Simulation summary

Compound & Symmetry & Theory & Calculated band gap [eV] \\
\hline
Sc$_3$Ta$_2$N$_3$O$_4$ & I$\bar{4}$m2 & r²SCAN & 0.00 \\